DFT results

According to r2SCAN+rVV10, the reaction H* → H(g) (desorption of a radical) at a surface P atom on H-terminated In0.5Ga0.5P(001)-(2×2) (a single H on every dimer, surface cell of 1.28 nm²) (remark: one random arrangement of the alloy) has a length of the P-H bond before it breaks of 1.41 Å.